When ThFeH8 (thorium iron hydride) [Amm2] is calculated with r2SCAN, the calculated band gap is 0.0 eV. When EuVHO2 [P4/mmm] is calculated with r2SCAN, the magnetic moment is 0.0 μB per atom. We ran PBE on Zr6TiMo9Si2 (zirconium titanium molybdenum silicide) [P-3m1] and found that its density is 7.83 g/cm³, its cohesive energy is 6.29 eV/atom and its states at Fermi level is 0.78 per eV per atom. When Li2MnSiO4 [Pc] is calculated with PBE, the formation energy is -2.2 eV per atom. When Y3BeB5 (yttrium beryllium boride) [P-62m] is calculated with r2SCAN, the volume is 13 Å³ per atom. We ran r2SCAN on LaAuTe (lanthanum gold telluride) [Pnma] and found that its volume is 29 Å³ per atom. When Ag3Co4O8 (silver cobalt oxide) [R-3m] is calculated with r2SCAN, the largest atomic moment is 0.31 μB, the magnetisation is 0.00 T, the size of the spin polarisation at Fermi level is 0.0 % and the lead of parallel spins over the best other order is -4 meV per magnetic atom. We ran r2SCAN+U+rVV10 on tungsten(III) chloride (WCl3) [P63/mcm] and found that its largest atomic moment is 1.83 μB and its magnetisation is 0.00 T.